Computed values

## Ag2 O5 Te2 [Ima2]
r2SCAN+rVV10 results
Ag 4d electron count per atom (filled states): 9.8
band center ε_4d − E$_{VBM}$ of occupied Ag states: -2.35 eV
Te 5s electron count per atom (filled states): 1.4
band center ε_5s − E$_{VBM}$ of occupied Te states: -9.04 eV
Te 5p electron count per atom (filled states): 1.9
band center ε_5p − E$_{VBM}$ of occupied Te states: -5.17 eV